First-principles data

compound  space group  method  B0 [GPa]
CsKO8BrCl  R3m  SevenNet-l3i5 (machine-learned potential)  12
InGa2NAs2  Imm2  PET-OMat-S (machine-learned potential)  73
ScAl5As5Se  P1  MACE-MPA-0 (machine-learned potential)  79
MnNi2Cu  I4/mmm  DFT-PBEsol  187
Mg2Hf3ZrIn2  Fmmm  PET-OMat-S (machine-learned potential)  87
ordered Hf1.25Zr0.75N  Cm  DFT-r2SCAN  176
NbPt2Pd6  C2/m  PET-OMAD-S (machine-learned potential)  211
Cd4SSe2Te  I-42m  Stillinger-Weber (force field)  52
GaSnBi  I4mm  DFT-PBEsol  56
Ir2CuAl4  R-3m  DFT-PBEsol  171
Mg2AgPd3Al4  P1  MACE-MPA-0 (machine-learned potential)  78
PtPd5Ag4  P4/mmm  MACE-MPA-0 (machine-learned potential)  121